Simulation summary

## NiCu3 (Pmmn), (001) surface, 4.3 Å film
PBEsol results
work function: 4.92 eV